Computed values

| formula | symmetry | functional | result |
|---|---|---|---|
| cesium samarium cadmium selenide CsSmCdSe$_{3}$ | Cmcm, no. 63 | r²SCAN+rVV10 shifted to the HSE06 gap | refractive index at 589 nm (along a) 2.51; refractive index at 589 nm (along b) 2.37; refractive index at 589 nm (along c) 2.52 |
| lanthanum silver silicide LaAgSi | Immm, no. 71 | DFT (r2SCAN) | permittivity at 633 nm (ε1) 4.9; permittivity at 633 nm (ε2) 15 |